First-principles data

Within DFT (r2SCAN), monoclinic Na₆Si₂Se₇ (C2/c, No. 15) is found to have a density of 3.21 g/cm³, an energy above competing phases of -6 meV/atom and a cohesive energy of 3.33 eV/atom. In experiments on Na6Si2Se7 (monoclinic), the density is 3.24 g/cm³.